First-principles data

The reaction AcOH → OAc* + H* (by O-H scission, with further changes of bonds; AcOH = acetic acid) on bare C54-phase TiSi2(001) (1.57 nm² supercell, gas pressure 10 Pa) was studied in transition-state theory on optB88-vdW//r2SCAN+rVV10 (remark: r2SCAN+rVV10 missed its lab check on sticking probabilities; assumes that the H is carried off; includes a rearrangement of the surface; its electronic state is in doubt; other bonds change too; the slab has a lower form), where its log10 of the site-normalised net rate (s⁻¹) at 150 °C, parallel reactions not considered equals 4.3, its log10 of the site-normalised net rate (s⁻¹) at 250 °C, parallel reactions not considered equals 4.5, its log10 of the site-normalised net rate (s⁻¹) at 350 °C, parallel reactions not considered equals 4.4 and its log10 of the site-normalised net rate (s⁻¹) at 450 °C, parallel reactions not considered equals 4.4.
Within scalar-relativistic CCSD(T), an isolated pair of neutral O and Ru atoms (lowest electronic state found, relative to the separate atoms) (remark: not checked against measurements) is found to have an energy relative to the separated atoms at R = 0.7 Å of 207.3 eV, an energy relative to the separated atoms at R = 0.8 Å of 112.1 eV, an energy relative to the separated atoms at R = 0.9 Å of 60.95 eV, an energy relative to the separated atoms at R = 1 Å of 32.49 eV, an energy relative to the separated atoms at R = 1.1 Å of 16.07 eV and an energy relative to the separated atoms at R = 1.2 Å of 6.423 eV.
Within CCSD(T)//ωB97X-D3(BJ), dissociative electron attachment to gas-phase TaHCl3 yielding TaCl3⁻ + H (remark: not checked against measurements; a ground state's spin is unsure) is found to have a minimum energy thermochemically required for the reaction at 0 K of 1.49 eV.
the electron-impact fragmentation of ZrF4(OH2) gas into the anion ZrF4⁻ and the cation H2O⁺ was studied in PBE0-D3(BJ)//ωB97X-D3(BJ) (remark: not checked against measurements), where its minimum energy thermochemically required for the reaction at 0 K equals 12.50 eV.